## Fr2PdH6 (No. 225), (110)-oriented surface, 9.6 Å slab
r2SCAN results
surface energy per unit area: 0.17 J m-2

## Cu3FeSe4 (No. 215)
PBEsol results
remark: doubtful
degree of spin polarisation around E_F: 60.78 %

## CsKZn2As2 (No. 164)
HSE06 results
electron band mass: 0.10 m_0

## Ta2CS2 (tantalum carbosulfide), atomically thin sheet
HSE06 results
DOS within ~0.4 eV of E_F: 0.222 states/eV per atom

## Nb4Al2CN (No. 164), Sb(Nb) (next to 3 C), 6.25% Sb-doped
PBEsol results
DOS within ~0.4 eV of E_F: 0.458 states/eV per atom

## L12 Fe3Ga, Bi(Ga), 1 out of 8
r2SCAN+rVV10 results
substitution energy: 2.45 eV

## Mo2V2S5Se3 (No. 6), Sb(V) (next to 1 S and 5 Se), 1 out of 4
r2SCAN+D3(BJ) results
remark: doubtful
net μ_spin per cell: 1.432 Bohr magnetons

## Sc4Pd3Zn (No. 123)
r2SCAN results
lattice parameter a: 3.340 Å
c lattice constant: 12.95 Å

## LaBrI2, S(Br) in a sheet, 1 out of 8
PBEsol+D3(BJ) results
VBM depth below vacuum: 6.21 eV

## CoPt8 (No. 139), (100)-oriented surface, 4.1 Å slab
HSE06 results
vacuum work function: 4.84 eV

## hP12-tungsten diboride, Cd(W), 1 out of 16
HSE06 results
DOS within ~0.4 eV of E_F: 0.215 states/eV per atom

## β-NaFeO2-type magnesium silicon nitride, Nb(Si), 1 out of 8
HSE06 results
remark: doubtful: differences from other cells or methods may come from unequal k-meshes, smearings or other settings
maximum atom-resolved spin moment: 0.493 Bohr magnetons

## Cr3CN (No. 63)
HSE06 results
DOS within ~0.2 eV of E_F: 0.655 states/eV per atom

## ZrAgZn2 (No. 225), (110)-oriented surface, 4.5 Å slab
HSE06 results
remark: doubtful: it includes the strain energy of another functional's geometry
surface energy per unit area: 1.16 J m-2

## CaWO4 (I41/amd), (100) surface, 3.7 Å film
HISS results
theoretical lowest direct bandgap: 6.945 eV

## Ru4Pt (No. 194), (10-10)-oriented surface, 4.7 Å slab
r2SCAN results
surface energy per unit area: 2.62 J m-2

## LaTiNbO6 (No. 5), S(O) (site 2 of 6), 1 out of 24
PBEsol results
remark: doubtful: the cells may differ in a second way, such as a distortion that only some of them made, so their differences needn't come from the stated change
substitution energy: 3.27 eV

## La2P2SeS (No. 62)
HSE06 results
formation energy from the elements: -1.78 eV per atom

## NbAu2 (No. 191), Sb(Nb), 11.1% Sb-doped
HSE06 results
DOS within ~0.4 eV of E_F: 0.380 states/eV per atom

## ZrTe2 (zirconium(IV) telluride) (No. 12), (010)-oriented surface, 11.6 Å slab
HISS results
remark: doubtful: it includes the strain energy of another functional's geometry
surface energy per unit area: 0.81 J m-2

## ScPtPdIn (No. 216), (110)-oriented surface, 4.6 Å slab
r2SCAN results
vacuum work function: 3.89 eV

## Pb6CdTe7 (No. 139), Ga(Pb) (site 2 of 3), 1 out of 12
LDA results
remark: doubtful: it includes the strain energy of another functional's geometry
substitution energy: 0.68 eV

## Y4RuCu3 (No. 123)
PBEsol results
lowest zone-centre optic mode frequency (negative when imaginary): 55.13 cm^-1

## MgSc2Zn (No. 99), (110)-oriented surface, 6.6 Å slab
r2SCAN-L results
remark: doubtful: it includes the strain energy of another functional's geometry
surface energy per unit area: 1.06 J m-2

## TaW3 (No. 123), Nb(W) (next to 8 W), 1 out of 24
PBEsol results
substitution energy: -0.05 eV

## MnPbTeO6 (No. 149), (11-20)-oriented surface, 5.1 Å slab
r2SCAN+rVV10 results
remark: not the ground state
electron affinity (EA): 5.19 eV

## ScCoSn4 (Fmmm), neutral H interstitial, 24-atom cell
TPSS results
DOS within ~0.4 eV of E_F: 0.511 states/eV per atom

## Ge2MnSe4 (No. 166), Fe(Mn), 1 out of 4
rVV10 results
remark: doubtful
substitution energy: 0.51 eV

## NiPt3TiSi3 (No. 35)
r2SCAN results
formation energy from the elements: -0.53 eV per atom

## HfSnPtSe6 (No. 146)
SOGGA results
theoretical lowest direct bandgap: 1.070 eV

## ε-diiron nitride, C(N) (site 1 of 2), 1 out of 9
PBEsol results
DOS within ~0.4 eV of E_F: 0.995 states/eV per atom
degree of spin polarisation around E_F: -48.46 %
net μ_spin per cell: 24.65 Bohr magnetons
maximum atom-resolved spin moment: 1.452 Bohr magnetons

## BaLaFeO4 (No. 107), (100)-oriented surface, 3.8 Å slab
HSE06 results
theoretical band gap: 3.61 eV